formula  symmetry  case  functional  remark  result
tetragonal Rh2CuAl  P4/mmm  -  r²SCAN+SOC  -  V/N 13 Å3/atom
rhombohedral RhAl4  R-3m  -  PBEsol  -  near-Fermi-level density of states (DOS, window half-width ≈ 0.2 eV) 0.504 states/eV per atom
rhombohedral Ti2AlC  R-3m  -1.5% isotropic strain within the (11-20) plane  HISS  -  V/N 13 Å3/atom
tetragonal SrBrI  P4/nmm  -  PET-MAD-S 1.6 (machine-learned potential)  -  V/N 35 Å3/atom
tetragonal La2C  P4/mmm  -  PBEsol  -  Debye characteristic temperature from elastic data 256.3 K
monoclinic ordered Sr2Cd0.5Hg0.5As2  Cm  -  PBEsol  -  V/N 28 Å3/atom
CuSn2  Fm-3m  -  PBEsol  -  V/N 22 Å3/atom
NiPt3Al8  Pm-3m  -  r²SCAN+rVV10  doubtful  near-Fermi-level density of states (DOS, window half-width ≈ 0.4 eV) 0.338 states/eV per atom